Computed values

Al7PAs6 in Imm2, +0.5% biaxial strain in the (001) plane by PBE => first-shell As bond distance (max.) 2.492 Å, (001) out-of-plane strain -0.480 %
In2AlAsSb2 in Imm2 by PBE => first-shell As bond distance (max.) 2.718 Å
Fe3Rh3AsP2 in Pm, +0.75% uniaxial strain along [010] by PBE => first-shell As bond distance (max.) 2.573 Å, mean transverse normal strain -0.330 %
Ga4Al4N7As in Pm, at 1.5 GPa by PBE => first-shell As bond distance (max.) 2.317 Å, volumetric change -0.985 %